Calculated properties

zinc-blende tungsten carbide was studied in GGA-PBE, where its average DOS within approximately ±0.4 eV of the Fermi level equals 0.560 states/eV per atom.
In experiments on Sb2Te3 (rhombohedral, R-3m), the band gap is 0.3 eV. Within HSE06@PBE, Sb2Te3 [Pnma] (remark: doubtful) is found to have a computed bandgap energy of 0.66 eV.
The (010) face of GeSiTi2 [C2/m, No. 12] (slab thickness = 5.4 Å) was studied in GGA-PBEsol, where its work function φ equals 4.12 eV.
Within PBE+D3(BJ), a two-dimensional crystal of SSe3Sn2 [Pm, No. 6] (2 monolayers) is found to have a cleavage energy Ecl of 0.36 J/m².
Within GGA-PBE, the (100) face of GeSi5 [Imm2, No. 44] (5.8-Å-thick slab passivated with hydrogen) is found to have an ionization energy of 4.84 eV.
Cd2MgO5Zn2 [Cm, No. 8] was studied in SevenNet-l3i5 (machine-learned potential), where its heat of formation equals -1.48 eV atom⁻¹.
Within GGA-PBE, a two-dimensional crystal of NbS4W is found to have an average DOS within approximately ±0.4 eV of the Fermi level of 0.433 states/eV per atom.
Substitutional magnesium on the gallium site (next to 1 As and 3 Sb) in AlAs2Ga2Sb [P3m1, No. 156] (1 of 8 replaced) was studied in GGA-PBE (remark: doubtful: the moment doesn't fit the electron count, so bands are partly filled on this k-mesh), where its computed E_gap (HOMO-LUMO) equals 0.000 eV.